Computed values

Task: estimate the SCAN+rVV10 result for BaSr2FeO5 (Immm) (spins alternating (001) planes) (remark: doubtful: the cells may be in different spin or electronic states, so their differences needn't come from the stated change).
Answer: mean density of states in a window of roughly ±0.4 eV centred on EF 0.234 states/eV per atom and maximum site-projected spin moment 3.405 Bohr magnetons

Q: What does r2SCAN meta-GGA give for ordered Sn₁.₂₅Si₀.₇₅Pb (P3m1) (lattice parameters set to Sn₅Ge₄Si₃ values)?
A: The mean density of states in a window of roughly ±0.4 eV centred on EF is 0.170 states/eV per atom.

Task: estimate the DFT-LDA result for BaSrCa₂Zn₄Ge₄ (C2/m).
Answer: mean density of states in a window of roughly ±0.4 eV centred on EF 0.217 states/eV per atom

Q: What does mBEEF give for MgScTi₄Ni₆ (I4/mmm) (under uniaxial strain of -2.4% in the [110] direction, other dimensions fixed)?
A: The mean density of states in a window of roughly ±0.4 eV centred on EF is 0.901 states/eV per atom.

Q: What does TPSS give for Zr4NO (I41md) (-3% uniaxial strain along [001]) (remark: doubtful: the average over energy may be far from the value at the Fermi level itself, and can even change the other way)?
A: The mean density of states in a window of roughly ±0.4 eV centred on EF is 0.503 states/eV per atom.

Task: estimate the rSCAN result for BaRhSi (P2₁3).
Answer: mean density of states in a window of roughly ±0.4 eV centred on EF 0.662 states/eV per atom

Task: estimate the r2SCAN+rVV10 result for TiNb₃S₈ (P-3m1).
Answer: mean density of states in a window of roughly ±0.4 eV centred on EF 0.500 states/eV per atom

Q: What does r2SCAN meta-GGA give for Ba₂CoPtN (P4/mmm) (at a pressure of 4 GPa) (remark: doubtful: the average over energy may be far from the value at the Fermi level itself, and can even change the other way)?
A: The mean density of states in a window of roughly ±0.4 eV centred on EF is 0.318 states/eV per atom.

Q: What does DFT (PBEsol) give for Ni₂AgS₄ (P2/m) (-2.4% biaxial (001) strain at constant perpendicular cell length)?
A: The mean density of states in a window of roughly ±0.4 eV centred on EF is 0.401 states/eV per atom, the strain energy per atom is 13.59 meV/atom and the mean in-plane stress σ∥ (positive = tensile) is -5.539 GPa.

Task: estimate the DFT (PBEsol) result for Au₆Sn₂Bi₃Sb (Amm2).
Answer: mean density of states in a window of roughly ±0.4 eV centred on EF 0.441 states/eV per atom

Task: estimate the MS-B86bl result for Ba₃CrN₃ (Cmcm).
Answer: mean density of states in a window of roughly ±0.4 eV centred on EF 0.462 states/eV per atom

Task: estimate the HSE06 hybrid DFT result for Hf₂Te (C2/m) (+3% biaxial (001) strain at constant perpendicular cell length).
Answer: mean density of states in a window of roughly ±0.4 eV centred on EF 0.475 states/eV per atom, strain energy per atom 26.06 meV/atom and mean in-plane stress σ∥ (positive = tensile) 5.376 GPa

Task: estimate the MGGAC result for TaMnIr₂ (Pmmm) (at a pressure of 4 GPa) (remark: not the ground state).
Answer: mean density of states in a window of roughly ±0.4 eV centred on EF 0.640 states/eV per atom and maximum site-projected spin moment 3.172 Bohr magnetons

Task: estimate the r2SCAN meta-GGA result for ScCu₂O₄ (I4₁/a).
Answer: mean density of states in a window of roughly ±0.4 eV centred on EF 0.257 states/eV per atom, spin polarization near the Fermi level 87.65 % and maximum site-projected spin moment 0.316 Bohr magnetons

Q: What does HSE12s give for Ti₂Ta₂Ru₂Co₃Ni₃ (P1)?
A: The mean density of states in a window of roughly ±0.4 eV centred on EF is 0.760 states/eV per atom.

Q: What does HISS+SOC give for Ta₈Ru₃Zn (P4/mmm) (at a pressure of 12 GPa)?
A: The mean density of states in a window of roughly ±0.4 eV centred on EF is 0.466 states/eV per atom.

Q: What does BLYP give for AgSnBi (F-43m) (remark: doubtful: the k-mesh, or the interpolation on it, may be too coarse)?
A: The mean density of states in a window of roughly ±0.4 eV centred on EF is 0.554 states/eV per atom.

Q: What does PBEsol+SOC give for NpSn₃ (Pm-3m)?
A: The mean density of states in a window of roughly ±0.4 eV centred on EF is 1.448 states/eV per atom, the maximum site-projected spin moment is 3.186 Bohr magnetons and the maximum absolute site-resolved orbital moment m_orb is 2.804 Bohr magnetons.
Experiment gives it an ordered moment of 0.28 μB (for Np).

Q: What does r2SCAN meta-GGA give for Ba3Sr3Ir3Al2Ga (Cm) (+1.6% uniaxial strain along [010])?
A: The mean density of states in a window of roughly ±0.4 eV centred on EF is 0.771 states/eV per atom, the strain energy per atom is 1.298 meV/atom and the uniaxial stress (tension positive) is 0.660 GPa.

Q: What does r2SCAN meta-GGA give for CuGeSiP₃ (Cm) (-2.25% (100) biaxial strain)?
A: The mean density of states in a window of roughly ±0.4 eV centred on EF is 0.157 states/eV per atom, the strain energy per atom is 12.44 meV/atom and the mean in-plane stress σ∥ (positive = tensile) is -4.792 GPa.

Q: What does DFT (PBEsol) give for ordered Mg₃Si₀.₅Ge₁.₅ (Imma)?
A: The mean density of states in a window of roughly ±0.4 eV centred on EF is 0.309 states/eV per atom and the energy relative to the ordered Amm2 structure is 0.539 meV/atom.

Q: What does MVS give for TiMo3S2Te6 (P3m1) (at 4.5 GPa)?
A: The mean density of states in a window of roughly ±0.4 eV centred on EF is 0.260 states/eV per atom.

Q: What does r2SCAN meta-GGA give for Fe3O4 (Cmcm) (remark: not the ground state)?
A: The mean density of states in a window of roughly ±0.4 eV centred on EF is 0.330 states/eV per atom, the spin polarization near the Fermi level is -95.14 % and the maximum site-projected spin moment is 4.043 Bohr magnetons.
Experiment gives Fe3O4 (Fd-3m) an ordered moment of 3.7 μB (powder, for Fe, 298 K, B (octahedral) site, room temperature uncertain).

Task: estimate the DFT (PBEsol) result for Nb₈Co₄SnSb₃ (Cm) (-2.4% (100) biaxial strain).
Answer: mean density of states in a window of roughly ±0.4 eV centred on EF 0.901 states/eV per atom, strain energy per atom 11.22 meV/atom and mean in-plane stress σ∥ (positive = tensile) -4.303 GPa